Calculated properties

Task: estimate the PBEsol result for Si₇C [Cm].
Answer: average volume per atom 17.2 Å3/atom

Q: What does PBE give for TiNb4C2N3 [R-3m] (at 5 GPa) (remark: doubtful)?
A: The density of states within about 0.2 eV of the Fermi energy is 0.390 states/eV per atom.